{"formula": "reaction Ir(MeCp)(chd)* → Ir(chd)* + (MeCp)* on Ir(111) precovered with 7.4 O per nm²", "case": "1.61 nm² cell, chd: 1,3-cyclohexadiene", "xc": "harmonic transition-state theory on RPBE//rev-vdW-DF2", "remark": "the path may rise further; any barrier to entering the layer is left out; only an estimate, as no saddle converged; may be too fast, as any rise to the separated fragments isn't counted", "log10(reaction probability per collision from the gas) at 300 °C, site blocking by the layer ignored": -21.1}